compound, space group, case, theory, remark, result
Ni2PdPtSi4, Pm, (010)-plane biaxial strain: +2.4%, DFT (PBEsol), -, volume 13 Å³/atom
CdHg2Te3, C2, (001)-plane biaxial strain: +2.4%, PET-MAD-S 1.6 (machine-learned potential), -, volume 34 Å³/atom
Ti2P3I3, Pm, -, PET-OMat-S (machine-learned potential), doubtful: it includes the strain energy of another functional's geometry, formation energy -0.5 eV/atom
MoVN2, P-3m1, (0001)-plane biaxial strain: +3%, r2SCAN meta-GGA, without LO-TO splitting, highest zone-center phonon frequency 590 cm-1
AlB3As4, Imm2, -, rev-vdW-DF2, -, volume 16 Å³/atom
SnPtSe2S2, -, "sheet, +4.5% biaxial strain in its plane", HSE06@PBE, -, ionization energy 6.3 eV
BiCdBaF, P4/nmm, -, DFT (PBE), -, volume 28 Å³/atom
PtSe2, -, sheet, DFT-LDA, -, ionization energy 5.9 eV